[r2SCAN meta-GGA] SrGeSO6 (space group P312): CBM effective mass = 0.50 m_0
[GGA-PBEsol] orthorhombic CaMgPd2O6 (space group Amm2, orthorhombic): CBM effective mass = 0.97 m_0
[mTASK] monoclinic Pb5S4Se (space group C2/m, monoclinic) (remark: doubtful): CBM effective mass = 0.21 m_0
[r2SCAN meta-GGA] rhombohedral HgCd4STe4 (space group R3m, rhombohedral): CBM effective mass = 0.05 m_0
[HSE06 hybrid DFT] trigonal In2CH2 (space group P-3m1, trigonal): CBM effective mass = 0.19 m_0
[GGA-PBEsol] monoclinic Cs2Mg2CuAgSe4 (space group C2/m, monoclinic): CBM effective mass = 0.37 m_0
[r²SCAN-L] InGa3AlP5 (space group Cm) (remark: doubtful): CBM effective mass = 0.40 m_0
[optB88-vdW] GaAl5Sb5As (space group Cm): CBM effective mass = 0.08 m_0
[GGA-PBEsol] Sc4LaBi3O12 (space group P1): CBM effective mass = 0.63 m_0
[r²SCAN+D4] monoclinic Zn6SSe2Te3 (space group Pm, monoclinic): CBM effective mass = 0.14 m_0
[DFT-LDA] trigonal Bi2STeI2 (space group P3m1, trigonal): CBM effective mass = 0.99 m_0
[GGA-PBEsol] In4GaAl3P8 (space group P-4m2): CBM effective mass = 0.16 m_0